First-principles data

r²SCAN gives demicheleite-(Br) (bismuth thiobromide) a conduction-band effective mass of 0.50 m₀.

r2SCAN+rVV10 predicts that orthorhombic LaInI$_{4}$ (Amm2, orthorhombic) has a conduction-band effective mass of 3.03 m₀.